Relaxed structures from a DFT study of the aqueous oxidation of the In-As bond of In(OH)2(H2O)-AsH2 (a cluster model of InAs) by H2O2; 6 further explicit waters, multistep oxidation

They can include metastable forms and fragments. Learned potentials proposed many of the starting structures.

The reactants' complex (1 As, 20 H, 1 In and 11 O atoms, singlet), relaxed in B3LYP-D4 in a continuum of water:
33
pbc="F F F"
O -0.225 1.171 -1.271
In -1.654 0.977 0.288
O -2.606 -0.825 -0.221
O -0.162 0.138 1.693
As -2.817 3.015 1.377
O 1.746 -0.453 -1.584
O 1.171 -1.769 -1.69
O 1.254 3.244 -0.413
O 3.464 -0.297 0.556
O -1.544 -1.734 -2.587
O 0.61 -2.307 0.867
O 1.977 1.693 1.756
O -1.913 -3.151 0.835
H -0.668 1.305 -2.123
H -3.567 -0.7 -0.244
H 0.643 0.74 1.76
H 0.181 -0.754 1.417
H -2.013 3.985 0.514
H -3.963 2.959 0.369
H 0.937 0.164 -1.464
H 1.015 -2.025 -0.736
H 1.988 3.392 -1.029
H 0.711 2.514 -0.822
H 4.334 -0.053 0.207
H 2.881 -0.382 -0.238
H -1.975 -1.398 -1.762
H -0.591 -1.726 -2.363
H -0.285 -2.749 0.912
H 1.214 -2.832 1.414
H 2.611 1.04 1.372
H 1.785 2.314 1.011
H -2.24 -2.272 0.476
H -2.298 -3.225 1.721

An intermediate (1 As, 20 H, 1 In and 11 O atoms, singlet), relaxed in B3LYP-D4 in a continuum of water:
33
pbc="F F F"
O -0.88 -2.698 -0.481
In 0.187 -0.988 -0.002
O -0.087 0.692 -1.197
O 1.858 -1.668 -1.52
As 1.961 -0.59 1.909
O 2.023 1.098 2.291
O -3.73 -0.032 0.081
O 3.521 0.424 -1.566
O -2.427 1.867 -1.4
O -1.476 -0.44 1.469
O 2.116 2.227 -0.095
O -3.372 -2.367 -1.331
O -0.513 1.841 2.561
H -0.376 -3.225 -1.119
H 0.59 1.342 -0.925
H 2.534 -0.93 -1.551
H 2.337 -2.453 -1.211
H 1.716 -1.326 3.206
H 3.37 -1.019 1.574
H -1.519 1.431 -1.345
H -3.701 -0.862 -0.455
H 4.364 0.255 -1.118
H 3.071 1.12 -1.021
H -3.364 0.668 -0.515
H -2.634 1.911 -2.345
H -2.346 -0.274 1.002
H -1.213 0.422 1.893
H 2.399 3.152 -0.046
H 2.108 1.877 0.851
H -3.89 -3.112 -0.991
H -2.433 -2.532 -1.018
H 0.463 1.612 2.471
H -0.658 2.574 1.944

An intermediate (1 As, 20 H, 1 In and 11 O atoms, singlet), relaxed in B3LYP-D4 in a continuum of water:
33
pbc="F F F"
O 0.918 -0.391 -2.622
In -0.048 -0.24 -0.735
O -2.094 -0.421 -1.811
O -0.213 -2.292 -0.127
As 2.158 0.438 0.672
O 1.828 1.401 2.085
O -0.131 -0.002 3.214
O 0.529 -2.569 2.421
O -0.456 2 -1.082
O 0.129 3.215 1.239
O -1.506 0.137 0.987
O -2.674 -2.868 -0.897
O 1.276 2.165 -3.184
H 0.335 -0.823 -3.265
H -1.998 -0.429 -2.777
H 0.404 -2.825 -0.652
H 0.178 2.276 -1.792
H 3.198 1.216 -0.113
H 3.019 -0.711 1.16
H 1.219 1.166 -3.063
H 0.643 0.542 2.875
H -0.019 -3.27 2.803
H -1.926 1.009 0.924
H -0.219 2.518 -0.26
H 0.811 2.562 1.606
H 0.14 -0.939 3.061
H 0.593 4.061 1.163
H -1.033 0.12 1.882
H -3.266 -2.869 -0.13
H -2.473 -1.312 -1.565
H -1.747 -2.764 -0.523
H 2.188 2.398 -2.957
H 0.238 -2.498 1.464

An intermediate (1 As, 20 H, 1 In and 11 O atoms, singlet), relaxed in B3LYP-D4 in a continuum of water:
33
pbc="F F F"
O 0.677 -3.079 0.036
In 0.25 -1.092 0.539
O -0.053 -1.249 2.638
O 0.638 -0.677 -1.774
As -2.299 -0.422 -0.08
O -2.592 1.327 -0.345
O 1.03 2.713 -0.169
O -0.631 1.152 3.558
O -0.574 1.786 -2.322
O 1.82 0.283 0.727
O -0.054 -3.202 -2.498
O 3.279 -0.112 -1.459
O -1.231 2.739 1.414
H 0.332 -3.674 0.719
H -2.104 1.857 0.364
H 1.613 -0.53 -1.874
H 0.42 -1.523 -2.244
H -2.871 -0.942 -1.367
H -3.373 -0.795 0.91
H -0.781 -1.863 2.816
H 0.534 2.481 -0.986
H -0.444 0.215 3.234
H -1.368 1.066 4.181
H -0.175 0.891 -2.246
H -1.368 1.727 -1.751
H 1.359 1.837 0.168
H 2.13 0.314 1.645
H 0.208 -3.327 -1.538
H 0.586 -3.716 -3.012
H 2.897 0.099 -0.562
H 3.552 0.741 -1.829
H -0.382 2.807 0.911
H -1.023 2.17 2.198

An intermediate (1 As, 20 H, 1 In and 11 O atoms, singlet), relaxed in B3LYP-D4 in a continuum of water:
33
pbc="F F F"
O 1.374 -0.54 -2.344
In 0.121 0.039 -0.716
O -1.776 -0.172 -2.015
O -0.245 -1.909 0.107
As 2.259 0.279 1.178
O 1.675 0.156 2.898
O 0.768 3.767 0.79
O -0.287 2.175 2.732
O -1.432 0.66 0.873
O -0.189 -1.787 2.748
O 0.171 2.104 -1.154
O -2.693 -2.415 -0.77
O -0.375 -0.573 -4.313
H 1.764 -1.409 -2.166
H -2.247 -0.989 -1.712
H 0.419 -2.529 -0.233
H -1.042 1.233 1.601
H 3.067 1.541 1.36
H 3.405 -0.717 1.209
H 0.375 -0.626 -3.64
H 1.003 -0.582 2.922
H 0.441 1.551 2.949
H 0.792 2.246 -1.883
H -1.792 -0.121 1.323
H -0.206 -1.893 1.748
H 0.542 3.155 0.019
H 0.092 -2.646 3.095
H 0.263 4.578 0.63
H -1.452 -0.362 -2.934
H -1.761 -2.359 -0.402
H -2.713 -3.224 -1.302
H -0.436 -1.457 -4.704
H 0.12 2.826 2.105

An intermediate (1 As, 20 H, 1 In and 11 O atoms, singlet), relaxed in B3LYP-D4 in a continuum of water:
33
pbc="F F F"
O -0.176 1.337 1.34
In -0.247 -0.872 1.594
O 1.773 -1.25 1.972
O -2.441 1.699 -0.105
As -2.261 -1.597 3.046
O -1.226 -2.251 -0.856
O -0.286 -1.186 -0.536
O -1.066 0.746 -2.199
O 2.193 -1.17 -1.751
O 1.944 2.119 -0.042
O 3.526 -0.068 0.466
O 1.58 1.391 -2.711
O -3.541 -0.89 -0.243
H -0.998 1.608 0.853
H 2.92 -0.532 1.129
H -2.933 2.529 -0.197
H -2.019 1.521 -0.985
H -1.717 -0.835 4.253
H -1.569 -2.893 3.461
H -2.101 -1.809 -0.694
H 1.933 -1.282 2.927
H -1.584 0.324 -2.9
H -0.767 0.002 -1.596
H 1.305 -1.279 -1.33
H 2.772 -0.868 -1.018
H 0.609 1.647 0.788
H 1.792 1.97 -1.007
H 4.431 -0.168 0.796
H 2.613 1.431 0.189
H 0.603 1.283 -2.677
H 1.898 0.483 -2.493
H -3.256 0.046 -0.14
H -3.704 -1.188 0.667

An intermediate (1 As, 20 H, 1 In and 11 O atoms, singlet), relaxed in B3LYP-D4 in a continuum of water:
33
pbc="F F F"
O -0.872 -1.931 -0.68
In 0.772 -0.254 -0.201
O -0.5 1.633 -1.03
O 1.673 -1.483 1.362
As 1.895 -0.592 -2.531
O -0.404 -0.569 2.618
O -0.628 0.271 1.445
O 2.103 1.541 0.571
O -2.938 -0.555 0.564
O -2.896 0.642 -1.85
O 3.794 -0.062 2.006
O 0.176 2.685 2.14
O -1.595 -1.343 -3.264
H -1.703 -1.687 -0.215
H -1.39 1.354 -1.367
H -1.091 -1.833 -1.641
H 1.722 -2.408 1.083
H 3.282 -0.215 -2.015
H 2.131 -2.08 -2.281
H -0.219 1.779 1.966
H 1.554 2.07 1.201
H -0.798 -0.945 -3.649
H 2.814 1.117 1.115
H -2.116 -0.163 0.998
H -3.593 -0.702 1.262
H -3.641 1.213 -2.088
H -3.118 0.231 -0.976
H 3.074 -0.726 1.78
H 4.566 -0.332 1.487
H -0.683 2.276 -0.326
H 0.413 -1.078 2.332
H -2.112 -0.582 -2.909
H 0.328 2.726 3.095

An intermediate (1 As, 20 H, 1 In and 11 O atoms, singlet), relaxed in B3LYP-D4 in a continuum of water:
33
pbc="F F F"
O -0.22 1.844 0.851
In -0.149 -0.409 1.408
O 1.823 0.052 1.972
O -2.24 2.147 -1.006
As -2.347 -0.714 2.748
O -1.252 -1.778 -1.028
O -0.217 -0.799 -0.733
O -0.239 1.12 -2.515
O 2.067 -2.233 -0.906
O 1.765 2.282 -0.962
O 3.355 0.157 -0.141
O 0.737 -2.698 1.472
O -3.491 -0.271 -0.624
H -1.014 2.031 0.295
H 2.829 0.115 0.723
H -2.648 2.987 -1.264
H -1.604 1.908 -1.727
H -1.866 0.201 3.871
H -1.846 -1.974 3.447
H -2.088 -1.25 -0.919
H 2.151 -0.65 2.553
H -0.267 0.766 -3.416
H -0.24 0.326 -1.894
H 1.223 -1.719 -0.999
H 2.716 -1.529 -0.691
H 0.549 2.059 0.256
H 1.197 1.921 -1.678
H 4.274 0.33 0.111
H 2.406 1.561 -0.757
H 0.044 -3.354 1.297
H 1.318 -2.711 0.669
H -3.143 0.643 -0.753
H -3.584 -0.362 0.34

An intermediate (1 As, 20 H, 1 In and 11 O atoms, singlet), relaxed in B3LYP-D4 in a continuum of water:
33
pbc="F F F"
O -0.51 -1.438 0.677
In 0.799 -0.565 -0.731
O 0.438 1.53 -0.837
O -0.81 -1.007 -2.315
As 2.998 -1.685 -1.52
O 2.236 1.843 1.01
O 1.902 0.492 1.393
O 0.168 0.996 3.29
O 4.141 -1.099 1.909
O -2.785 0.828 -2.465
O -1.896 -3.082 -0.896
O -2.023 2.203 -0.241
O -2.048 0.392 1.881
H 0.002 -1.834 1.399
H 0.658 1.855 -1.724
H -1.505 -0.296 -2.395
H -1.299 -1.804 -1.987
H 2.479 -1.857 -2.946
H 3.628 -0.331 -1.836
H 1.589 1.957 0.243
H 1.245 0.628 2.151
H -0.708 0.806 2.85
H 0.213 0.395 4.049
H 3.369 -0.515 1.743
H 4.183 -1.66 1.119
H -2.608 1.426 -1.696
H -2.74 1.397 -3.247
H -2.844 -2.996 -0.713
H -1.439 -2.551 -0.182
H -2.109 3.163 -0.142
H -1.053 2.025 -0.452
H -2.137 1.103 1.208
H -1.533 -0.32 1.407

An intermediate (1 As, 20 H, 1 In and 11 O atoms, singlet), relaxed in B3LYP-D4 in a continuum of water:
33
pbc="F F F"
O 0.5 -0.7 0.859
In 1.205 0.62 -0.631
O -0.206 2.2 -0.75
O 0.038 -0.44 -2.305
As 3.617 0.652 -1.575
O 1.296 3.555 0.872
O 1.795 2.275 1.323
O -0.82 -2.79 -0.028
O 0.2 1.999 3.418
O -2.462 -1.086 -1.371
O 0.786 -3.056 -2.24
O -2.66 1.365 -0.006
O -1.54 0.283 2.295
H -0.296 -2.032 0.381
H -0.245 2.534 -1.659
H -0.912 -0.57 -2.059
H 0.39 -1.366 -2.392
H 4.205 0.253 -0.223
H 3.5 -0.803 -2.029
H 0.619 3.24 0.191
H 1.236 2.11 2.144
H 0.263 -3.15 -1.408
H -1.039 -3.396 0.694
H 0.59 1.539 4.177
H -0.51 1.387 3.074
H -2.732 0.511 -0.483
H -3.095 -1.509 -1.971
H 1.71 -3.167 -1.971
H 1.232 -0.942 1.446
H -2.044 -1.816 -0.85
H -1.776 1.718 -0.297
H -2.053 0.725 1.578
H -0.791 -0.14 1.792

The products' complex (1 As, 20 H, 1 In and 11 O atoms, singlet), relaxed in B3LYP-D4 in a continuum of water:
33
pbc="F F F"
O -0.575 -0.582 2.09
In 0.066 0.516 0.208
O -1.681 1.627 0.426
O 0.171 -1.278 -0.854
As 2.258 2.485 1.941
O 1.952 1.056 0.864
O 2.388 -2.394 0.098
O -3.157 0.001 -1.031
O -2.628 -1.923 0.919
O 0.446 1.649 -1.759
O 3.134 1.023 -1.542
O -1.523 0.525 -3.249
O 1.527 -2.151 2.673
H -1.345 -1.137 1.795
H -1.578 2.475 -0.033
H 1.569 -1.981 -0.313
H -0.544 -1.861 -0.558
H 1.322 3.501 1.262
H 1.203 2.184 3.018
H 3.1 -1.76 -0.077
H 1.904 -2.292 1.764
H -2.707 0.707 -0.471
H -4.084 0.273 -1.113
H -3.428 -2.11 1.433
H -2.911 -1.291 0.215
H 1.375 1.446 -2.013
H -0.171 1.261 -2.435
H 3.766 1.749 -1.652
H 2.834 1.075 -0.591
H -1.99 1.131 -3.845
H -2.169 0.324 -2.529
H 1.326 -3.037 3.007
H 0.15 -1.214 2.354

The reactants' complex (1 As, 20 H, 1 In and 11 O atoms, singlet), relaxed in B3LYP-D4 in a continuum of water:
33
pbc="F F F"
O 0.898 0.785 -0.876
In -0.79 0.459 0.389
O -0.986 -1.665 0.324
O 0.667 0.052 2.172
As -2.061 2.364 1.603
O 1.893 -1.574 -1.15
O 0.716 -2.334 -1.507
O 2.461 -1.873 1.505
O -3.421 -1.912 -0.754
O -0.436 -0.792 -3.472
O -2.074 0.359 -1.624
O 1.595 2.566 2.669
O 2.524 2.645 0.121
H 0.597 1.075 -1.751
H -0.787 -2.051 1.19
H 1.087 0.913 2.427
H 1.394 -0.593 1.972
H -3.391 2.023 0.935
H -2.355 1.476 2.81
H 1.542 -0.611 -1.096
H 0.062 -2.14 -0.744
H 2.319 -1.843 0.526
H 3.399 -1.665 1.632
H 0.75 3.044 2.69
H -4.105 -1.763 -0.085
H -0.895 -1.35 -4.117
H -0.002 -1.422 -2.844
H -1.513 -0.024 -2.348
H -2.739 -0.344 -1.434
H -2.561 -1.941 -0.249
H 1.938 2.7 1.747
H 1.914 1.967 -0.294
H 2.36 3.468 -0.365
